We ran HSE on N on O's site next to a vacancy of Y in cubic Y2O3 (space group Ia-3) (charge +1, spin 1/2, on the Y site with 6 O at a mean 2.28 Å, about C1 symmetry, nucleus: N with 2 O at 1.36 Å and 2 Y at 2.87 to 2.94 Å, part of the defect and with the most spin) and found that its p-projected spin magnetization within the atom's PAW sphere is 0.461 electrons.

When Be on Al's site next to Zr on Al's site in wurtzite AlN (space group P63mc) (charge +1, spin 1/2, about C1 symmetry, nucleus: N with 4 Al at 1.89 to 1.90 Å, 2.87 Å from the atom with the most spin) is calculated with HSE, the p-projected spin magnetization within the atom's PAW sphere is 0.033 electrons.

When Au incorporated on the In sublattice (AuIn) in bixbyite In$_{2}$O$_{3}$ (charge +1, spin 1/2, on the In site with 6 O at a mean 2.18 Å, about Ci symmetry, nucleus: O with 1 Au at 2.03 Å and 3 In at 2.22 to 2.27 Å, 2.03 Å from the atom with the most spin, mean of 4 alike) is calculated with HSE (remark: this charge is never the stable one), the p-projected spin magnetization within the atom's PAW sphere is 0.021 electrons.

When F on O's site next to La on Hf's site in monoclinic HfO2 (space group P21/c) (charge +1, spin 1/2, on the O site with 3 Hf at a mean 2.08 Å, about C1 symmetry, nucleus: O with 1 O at 2.09 Å and 4 Hf at 2.21 to 2.46 Å, 2.09 Å from the atom with the most spin) is calculated with HSE, the p-projected spin magnetization within the atom's PAW sphere is 0.388 electrons.